Simulation summary

Calculations on the hydrogen-tungsten pair (H_i–W_Hf) in monoclinic HfO2 (charge 0, spin 1/2, about C1 symmetry, nucleus: O with 1 H at 2.07 Å, 3 Hf at 2.09 to 2.26 Å and 1 W at 2.13 Å, 2.13 Å from the atom with the most spin) with DD-PBE0 on HSE06 geometries yield an isotropic hyperfine parameter a for ¹⁷O of 3.71 MHz, a uniaxial hyperfine constant b of the oxygen-17 nucleus (A∥ = a + 2b) of -3.92 MHz, an electric quadrupole interaction constant eQV_zz/h of O-17 of -2.66 MHz and a N↑ − N↓ in the atom's Voronoi cell of 0.026 electrons.